| crystal | symmetry | case | functional | remark | result |
|---|---|---|---|---|---|
| orthorhombic HfGe₃ | Pmma | - | r2SCAN | - | theoretical energy band gap 0.00 eV |
| monoclinic GeMoO₄ | P2/c | (100) slab | r2SCAN | - | γ_surf 0.89 J/m^2 |
| tetragonal vanadium nitride | I4/mmm | (310) slab | r2SCAN | perhaps lowered by a distortion | γ_surf 1.78 J/m^2 |
| orthorhombic ZnInTe | Amm2 | - | r2SCAN+rVV10 | - | magnetization M 0.00 μB/atom |
| orthorhombic Ba₃MgTe₄ | Pnma | - | r2SCAN | - | E_f -1.78 eV per atom |
| orthorhombic boron monoxide | Pnnm | (010) slab | r2SCAN+rVV10 | - | valence band maximum below the vacuum level 6.44 eV |
| CuAl3O6 | Pc | - | r2SCAN | - | maximum atomic magnetic moment μ_max 0.95 Bohr magnetons; magnetization 0.00 T; FM stabilisation energy against the most favourable competing order -44 meV per magnetic atom |
| orthorhombic Zn₂ZrS₄ | Pnnm | - | r2SCAN+rVV10 | - | V/N 20.6 Å^3/atom |